First-principles data

Nb2Fe2In in P4/mbm, #127 / TM / mean density of states in a window of roughly ±0.2 eV centred on EF: 0.806 states/eV per atom
MgZn5 in P-62m, on the lattice of AuZn5 / vdW-DF-cx / mean density of states in a window of roughly ±0.2 eV centred on EF: 0.238 states/eV per atom
NbAgGe2 in P4/nmm, #129 / HSE06 / mean density of states in a window of roughly ±0.2 eV centred on EF: 0.273 states/eV per atom
ordered Hf0.8Zr0.2Ag in P4/mmm, #123 / HSE12s (remark: doubtful) / mean density of states in a window of roughly ±0.2 eV centred on EF: 0.891 states/eV per atom
PtPdGe2 in Pmn2_1, #31 / rev-vdW-DF2 / mean density of states in a window of roughly ±0.2 eV centred on EF: 0.272 states/eV per atom
ordered LuW0.5Mo0.5 in P4mm, #99 / PBEsol / mean density of states in a window of roughly ±0.2 eV centred on EF: 0.797 states/eV per atom / mean carrier speed at the Fermi energy: 3.502 10⁵ m/s
L12 Pt3Ag in Pm-3m, +1.5% uniaxial strain along [111] / LDA / mean density of states in a window of roughly ±0.2 eV centred on EF: 0.954 states/eV per atom / mean carrier speed at the Fermi energy: 4.126 10⁵ m/s
Fe2Co5Ni in I4/mmm, #139 / r2SCAN / mean density of states in a window of roughly ±0.2 eV centred on EF: 0.571 states/eV per atom / spin polarization around the Fermi energy: -58.38 % / Voigt–Reuss–Hill shear modulus: 83.41 GPa / VRH Young's modulus: 220.2 GPa / elastic stiffness coefficient c11: 356.1 GPa / elastic stiffness coefficient c12: 89.49 GPa
CaAu4P2 in Cmmm / MS-PBEl / mean density of states in a window of roughly ±0.2 eV centred on EF: 0.207 states/eV per atom
In3Al2N2As3 in R3m, -1.2% biaxial strain in the (0001) plane / r2SCAN / mean density of states in a window of roughly ±0.2 eV centred on EF: 0.070 states/eV per atom / ΔE vs. the undeformed cell: 3.296 meV atom⁻¹ / ⟨σ∥⟩ (tension positive): -2.071 GPa
Rh7Sn in Fm-3m / LDA / mean density of states in a window of roughly ±0.2 eV centred on EF: 1.032 states/eV per atom
FeCo6Ge in P-6m2 / HSE06 (remark: doubtful: the run may have ended in a false, metastable or unconverged electronic or spin state) / mean density of states in a window of roughly ±0.2 eV centred on EF: 0.293 states/eV per atom / spin polarization around the Fermi energy: -19.05 % / largest single-site spin moment (m_max): 3.193 μ_B
NpPd2Ge2 in I4/mmm / PBEsol / mean density of states in a window of roughly ±0.2 eV centred on EF: 1.862 states/eV per atom / spin polarization around the Fermi energy: 59.92 % / largest single-site spin moment (m_max): 3.589 μ_B
CoCr2Se4 in C2/m, +3% biaxial strain in the (001) plane, other dimensions held / PBEsol / mean density of states in a window of roughly ±0.2 eV centred on EF: 0.406 states/eV per atom / spin polarization around the Fermi energy: 72.79 % / largest single-site spin moment (m_max): 2.891 μ_B / ΔE vs. the undeformed cell: 17.26 meV atom⁻¹ / ⟨σ∥⟩ (tension positive): 5.116 GPa
Si2Se3 in P-31m, #162, on the lattice of Si2Te3 / HSE06 / mean density of states in a window of roughly ±0.2 eV centred on EF: 0.422 states/eV per atom
MnAu6Ag2 in C2/m, #12, +1.2% biaxial strain in the (100) plane / MGGAC / mean density of states in a window of roughly ±0.2 eV centred on EF: 0.277 states/eV per atom / spin polarization around the Fermi energy: 1.31 % / largest single-site spin moment (m_max): 4.304 μ_B